Calculated properties

Calculations on iron in an interstitial position (Fe_{i}) in wurtzite GaN (space group P6_3mc) (charge +1, spin 3/2, about C3v symmetry, nucleus: Ga with 4 N at 1.86 to 2.09 Å and 1 Fe at 2.29 Å, 2.29 Å from the atom with the most spin, mean of 3 alike) with PBEsol on HSE06 geometries (remark: the isotropic part lacks core polarization) yield an isotropic hf interaction constant a of ⁶⁹Ga of -40.5 MHz and a ⁶⁹Ga anisotropic hyperfine parameter b (A∥ = a + 2b) of 0.74 MHz.